Calculated properties

| Crystal | Space group | Case | Functional | Remark | Result |
|---|---|---|---|---|---|
| monoclinic Mo2 W5 | C2/m, monoclinic | - | PBEsol | - | atomic volume 15.6 Å3/atom |
| Cs2NaAgF6 | I4/mmm | - | PET-MAD-S 1.6 (machine-learned potential) | - | K0 35 GPa |
| orthorhombic ordered InCl₀.₅Br₀.₅ | Amm2, orthorhombic | two-dimensional (2D) nanosheet, 2-layer slab | rev-vdW-DF2 | - | electron band mass 0.28 mₑ |
| monoclinic C1 Ge2 Sn2 | Cm, monoclinic | - | r²SCAN | doubtful | average DOS within approximately ±0.4 eV of the Fermi level 0.114 states/eV per atom |